First-principles data

[DFT-HSE06] Ge, zinc interstitial migration, path: the lowest for long-range travel, charge +2: activation energy for migration = 0.23 eV
[DFT-r2SCAN] orthorhombic Si₂Ti (space group Fddd), gold interstitial migration, c > b > a (remark: not checked against measurements): Em along [110] = 0.99 eV, activation energy for migration in three dimensions = 1.06 eV, solution energy at the highest saddle point, relative to bulk Au = 4.20 eV
[DFT-r2SCAN] hexagonal Si₂Ta (space group P6₂22), germanium diffusion by exchange with a vacancy, substituting for Si, as a complex with a vacant Si site (remark: not checked against measurements; activation energies built on it missed their lab check): migration barrier within the (001) plane = 0.86 eV, upper-bound activation energy for migration in three dimensions = 0.98 eV, energy of the highest solute–vacancy exchange transition state above the lowest-energy solute–vacancy pair = 0.46 eV
[RPBE] isolated Al adatom on cubic L1_2 Al₃Sc(111) with mixed Al/Sc termination, unreconstructed (remark: the same calculation in r2SCAN missed its lab check on pure metals' adatoms): hopping barrier = 0.75 eV, effective diffusion barrier, formation energy plus migration barrier, stoichiometric crystal at 300 °C = 1.06 eV
[DFT-r2SCAN] orthorhombic NiSi (space group Pnma), nickel-site vacancy (VNi) (remark: this method missed its lab check on diffusion in compounds; a lower path may exist): energy barrier for migration in the a direction, Em = 2.54 eV, Qa (E_f + Em), stoichiometric crystal at 300 °C = 3.88 eV, migration barrier along b = 2.11 eV, activation energy for diffusion along b (formation + migration), stoichiometric crystal at 300 °C = 3.46 eV, migration barrier along c = 2.54 eV, activation energy for diffusion along c (formation + migration), stoichiometric crystal at 300 °C = 3.88 eV
[DFT-r2SCAN] cubic NZr (space group Fm-3m), lithium interstitial migration (remark: not checked against measurements): activation energy for migration in three dimensions = 1.42 eV, solution energy at the highest saddle point, relative to bulk Li = 5.52 eV
[RPBE on r2SCAN geometries] cubic CTa (space group Fm-3m), tantalum vacancy migration, native-atom diffusion, not impurity diffusion (remark: not checked against measurements; activation energies built on it missed their lab check): activation energy for migration in three dimensions = 5.27 eV
[HSE06 on r2SCAN geometries] tetragonal CNTi₂ (space group I4₁/amd), tungsten diffusion by exchange with a vacancy, ordered alloy, substitutional on the Ti site, paired with a Ti vacancy (remark: not checked against measurements; a hybrid on so coarse a k-mesh is unreliable in a metal; activation energies built on it missed their lab check): Em along [100] = 4.97 eV, energy of the highest solute–vacancy exchange transition state above the lowest-energy solute–vacancy pair = 4.97 eV
[RPBE on r2SCAN geometries] cubic Ta (space group Im-3m), cobalt diffusion by exchange with a vacancy, substituting for Ta, as a complex with a vacant Ta site (remark: not checked against measurements): activation energy for migration in three dimensions = 1.44 eV, energy of the highest solute–vacancy exchange transition state above the lowest-energy solute–vacancy pair = 1.44 eV, binding energy of the solute–vacancy pair (positive values mean binding) = 0.38 eV
[RPBE] Al vacancy on Al-terminated L12 Al3Lu(110), bulk-terminated, minimum-surface-energy termination (remark: the same calculation in r2SCAN missed its lab check on pure metals' adatoms; this ideal face wouldn't be stable in equilibrium): Em (∥ [001]) = 0.60 eV, total activation energy of diffusion (E_form + E_mig) in the [001] direction, stoichiometric crystal at 300 °C = 0.76 eV, diffusion barrier along [001] measured from the lowest-energy metastable state on the pathway = 0.49 eV
[DFT-r2SCAN] beta-N₄Si₃, magnesium interstitial migration, path: the lowest for long-range travel along one line, charge +2 (remark: not checked against measurements): activation energy for migration = 0.10 eV, ΔVm (> 0 if the migration barrier rises under compression) = 0.1 Å3, strain derivative of the migration barrier for biaxial strain in the (001) plane (tensile positive) = -11 meV/%, strain derivative of the migration barrier for uniaxial stress along [100] (tensile strain positive) = -3 meV/%
[DFT-PBEsol] rhombohedral CaSi₂ (space group R-3m), calcium interstitial (Caᵢ) (remark: the same calculation in r2SCAN missed its lab check on diffusion in compounds; a lower path may exist): migration barrier along c = 2.85 eV, activation energy for diffusion along c (formation + migration), stoichiometric crystal at 300 °C = 6.46 eV
[RPBE] single Ti adatom on the Si/Ti-terminated surface of the FeB-type TiSi(101) slab, bulk-terminated, minimum-surface-energy termination (remark: the same calculation in r2SCAN missed its lab check on pure metals' adatoms; a lower path may exist; uses lower magnetic states in which it wasn't relaxed): Em (∥ [010]) = 1.20 eV, total activation energy of diffusion (E_form + E_mig) in the [010] direction, stoichiometric crystal at 300 °C = 1.81 eV, migration energy perpendicular to [010] = 3.20 eV, diffusion activation energy Q = E_f + Em across [010], stoichiometric crystal at 300 °C = 3.81 eV
[optB86b-vdW on r2SCAN geometries] tetragonal MoSi₂ (space group I4/mmm), silicon vacancy migration, native-atom diffusion, not impurity diffusion (remark: not checked against measurements; activation energies built on it missed their lab check): migration barrier within the (001) plane = 0.51 eV, upper-bound activation energy for migration in three dimensions = 1.05 eV
[DFT-r2SCAN] 4H-SiC (space group P63mc), Sb migration by the vacancy mechanism, path: the lowest for long-range travel, on Si's site, paired with a vacancy of Si, charge -2 (remark: not checked against measurements): activation energy for migration = 2.74 eV
[DFT-r2SCAN] α-Al₂O₃, copper interstitial migration, path: the lowest for long-range travel, charge +2 (remark: not checked against measurements): activation energy for migration = 2.11 eV, ΔVm (> 0 if the migration barrier rises under compression) = 4.7 Å3